Simulation summary

C8H7O9Tb (P-1) by r2SCAN+rVV10 => elastic stiffness constant C11 72.5 GPa, elastic stiffness constant C12 19.9 GPa, elastic stiffness constant C13 17.3 GPa, elastic stiffness constant C22 79.8 GPa, elastic stiffness constant C23 45.1 GPa, elastic stiffness constant C33 67.2 GPa
Cr2(PO4)I (P2_1/c) by r2SCAN+U => elastic stiffness constant C44 34.9 GPa, elastic stiffness constant C55 34.2 GPa, elastic stiffness constant C66 23.5 GPa, elastic stiffness constant C15 5.7 GPa, elastic stiffness constant C25 -14.2 GPa, elastic stiffness constant C35 -34.7 GPa
CrFe4Co (P4/mmm) by r2SCAN => elastic stiffness constant C11 257 GPa, elastic stiffness constant C12 135 GPa, elastic stiffness constant C13 128 GPa, elastic stiffness constant C33 263 GPa, elastic stiffness constant C44 119 GPa, elastic stiffness constant C66 121 GPa
Cu2NiSiO5 (C2/m) by r2SCAN+U => elastic stiffness constant C11 218 GPa, elastic stiffness constant C12 117 GPa, elastic stiffness constant C13 91.9 GPa, elastic stiffness constant C22 201 GPa, elastic stiffness constant C23 96.6 GPa, elastic stiffness constant C33 235 GPa
SrAgAs (P6_3/mmc) by r2SCAN => elastic stiffness constant C11 131 GPa, elastic stiffness constant C12 47.3 GPa, elastic stiffness constant C13 24.9 GPa, elastic stiffness constant C33 71.8 GPa, elastic stiffness constant C44 29.4 GPa
C10H5Ag2N3O4 (Cc) by r2SCAN+rVV10 => elastic stiffness constant C11 67.8 GPa, elastic stiffness constant C12 22.9 GPa, elastic stiffness constant C13 47.9 GPa, elastic stiffness constant C22 35.8 GPa, elastic stiffness constant C23 21.2 GPa, elastic stiffness constant C33 41.3 GPa
La2CrSbO7 (Imma) by r2SCAN+U => elastic stiffness constant C44 97.2 GPa, elastic stiffness constant C55 99.4 GPa, elastic stiffness constant C66 78.4 GPa
MnCr2O8 (P-3) by r2SCAN+U+rVV10 => elastic stiffness constant C11 89.6 GPa, elastic stiffness constant C12 -8.5 GPa, elastic stiffness constant C13 20.6 GPa, elastic stiffness constant C33 39.6 GPa, elastic stiffness constant C44 25.6 GPa, elastic stiffness constant C14 -9.2 GPa
AlTi4N3 (P6_3/mmc) by r2SCAN => elastic stiffness constant C11 437 GPa, elastic stiffness constant C12 108 GPa, elastic stiffness constant C13 108 GPa, elastic stiffness constant C33 395 GPa, elastic stiffness constant C44 170 GPa
Pr2Br5 (P21/m) by r2SCAN+rVV10 => elastic stiffness constant C46 -3.2 GPa
maricite-type AgMgVO4 by r2SCAN => elastic stiffness constant C11 176 GPa, elastic stiffness constant C12 62.6 GPa, elastic stiffness constant C13 85.2 GPa, elastic stiffness constant C22 155 GPa, elastic stiffness constant C23 76.3 GPa, elastic stiffness constant C33 193 GPa
Tl2Ta2(HP5O16)(PO4)2 (P2_1/m) by r2SCAN => elastic stiffness constant C44 15.3 GPa, elastic stiffness constant C55 24.6 GPa, elastic stiffness constant C66 12.2 GPa, elastic stiffness constant C15 -5.1 GPa, elastic stiffness constant C25 5.1 GPa, elastic stiffness constant C35 -12.7 GPa
W3MoSe6S2 (P3m1) by r2SCAN+rVV10 => elastic stiffness constant C11 212 GPa, elastic stiffness constant C12 46.7 GPa, elastic stiffness constant C13 10.9 GPa, elastic stiffness constant C33 49.1 GPa, elastic stiffness constant C44 16.0 GPa, elastic stiffness constant C14 0.0 GPa
Ta2VSb (Ama2) by r2SCAN => elastic stiffness constant C44 139 GPa, elastic stiffness constant C55 64.0 GPa, elastic stiffness constant C66 66.8 GPa
ScVSi (P4/nmm) by r2SCAN => elastic stiffness constant C11 146 GPa, elastic stiffness constant C12 147 GPa, elastic stiffness constant C13 72.8 GPa, elastic stiffness constant C33 237 GPa, elastic stiffness constant C44 82.4 GPa, elastic stiffness constant C66 125 GPa
C11H11N3S2 (P-1) by r2SCAN+rVV10 => elastic stiffness constant C24 -6.2 GPa, elastic stiffness constant C25 0.1 GPa, elastic stiffness constant C26 1.8 GPa, elastic stiffness constant C34 -4.4 GPa, elastic stiffness constant C35 5.9 GPa, elastic stiffness constant C36 -2.7 GPa
Fe2Pd8Bi (C2/m) by r2SCAN => elastic stiffness constant C46 3.0 GPa
BaCd2 (Imma) by r2SCAN => elastic stiffness constant C11 59.3 GPa, elastic stiffness constant C12 13.4 GPa, elastic stiffness constant C13 25.8 GPa, elastic stiffness constant C22 47.1 GPa, elastic stiffness constant C23 25.6 GPa, elastic stiffness constant C33 35.1 GPa
Ca2CuIrO6 (P21/c) by r2SCAN (remark: elastically unstable) => elastic stiffness constant C11 196 GPa, elastic stiffness constant C12 89.8 GPa, elastic stiffness constant C13 114 GPa, elastic stiffness constant C22 195 GPa, elastic stiffness constant C23 125 GPa, elastic stiffness constant C33 280 GPa
V2MoPt (P4/mmm) by r2SCAN => elastic stiffness constant C11 317 GPa, elastic stiffness constant C12 124 GPa, elastic stiffness constant C13 191 GPa, elastic stiffness constant C33 287 GPa, elastic stiffness constant C44 99.0 GPa, elastic stiffness constant C66 107 GPa
Fe3CoP4 (Pm) by r2SCAN => elastic stiffness constant C11 387 GPa, elastic stiffness constant C12 98.8 GPa, elastic stiffness constant C13 95.8 GPa, elastic stiffness constant C22 294 GPa, elastic stiffness constant C23 116 GPa, elastic stiffness constant C33 388 GPa
Hf4C2BiP (P-6m2) by r2SCAN => elastic stiffness constant C11 275 GPa, elastic stiffness constant C12 99.2 GPa, elastic stiffness constant C13 93.5 GPa, elastic stiffness constant C33 270 GPa, elastic stiffness constant C44 92.5 GPa
BaRuAl4 (Pmma) by r2SCAN => elastic stiffness constant C11 115 GPa, elastic stiffness constant C12 45.0 GPa, elastic stiffness constant C13 26.3 GPa, elastic stiffness constant C22 119 GPa, elastic stiffness constant C23 32.6 GPa, elastic stiffness constant C33 75.9 GPa
BaAlIrO6 (P312) by r2SCAN (remark: elastically unstable) => elastic stiffness constant C11 180 GPa, elastic stiffness constant C12 111 GPa, elastic stiffness constant C13 55.4 GPa, elastic stiffness constant C33 116 GPa, elastic stiffness constant C44 24.0 GPa, elastic stiffness constant C15 -30.6 GPa
SrMnRhGe2 (I-4m2) by r2SCAN => elastic stiffness constant C11 147 GPa, elastic stiffness constant C12 44.5 GPa, elastic stiffness constant C13 53.5 GPa, elastic stiffness constant C33 110 GPa, elastic stiffness constant C44 60.7 GPa, elastic stiffness constant C66 49.1 GPa
Ni4Rh3B4 (Immm) by r2SCAN => elastic stiffness constant C11 393 GPa, elastic stiffness constant C12 202 GPa, elastic stiffness constant C13 236 GPa, elastic stiffness constant C22 394 GPa, elastic stiffness constant C23 231 GPa, elastic stiffness constant C33 407 GPa
TiTa2Ir (Ama2) by r2SCAN => elastic stiffness constant C44 148 GPa, elastic stiffness constant C55 86.5 GPa, elastic stiffness constant C66 87.2 GPa
Fe2CoAl2B2 (Cmmm) by r2SCAN => elastic stiffness constant C44 138 GPa, elastic stiffness constant C55 171 GPa, elastic stiffness constant C66 147 GPa
InGaSe3 (Cmc2_1) by r2SCAN+rVV10 => elastic stiffness constant C11 96.9 GPa, elastic stiffness constant C12 19.7 GPa, elastic stiffness constant C13 26.8 GPa, elastic stiffness constant C22 37.9 GPa, elastic stiffness constant C23 10.9 GPa, elastic stiffness constant C33 108 GPa
Ag2ZnGa6 (C2/m) by r2SCAN (remark: elastically unstable) => elastic stiffness constant C44 14.4 GPa, elastic stiffness constant C55 20.5 GPa, elastic stiffness constant C66 5.2 GPa, elastic stiffness constant C15 -6.7 GPa, elastic stiffness constant C25 6.6 GPa, elastic stiffness constant C35 5.0 GPa
WMo3Fe8 (P3m1) by r2SCAN => elastic stiffness constant C11 362 GPa, elastic stiffness constant C12 132 GPa, elastic stiffness constant C13 126 GPa, elastic stiffness constant C33 370 GPa, elastic stiffness constant C44 102 GPa, elastic stiffness constant C14 0.6 GPa
La4RuAu (C2/c) by r2SCAN => elastic stiffness constant C44 12.9 GPa, elastic stiffness constant C55 16.5 GPa, elastic stiffness constant C66 11.2 GPa, elastic stiffness constant C15 -0.7 GPa, elastic stiffness constant C25 0.5 GPa, elastic stiffness constant C35 -6.3 GPa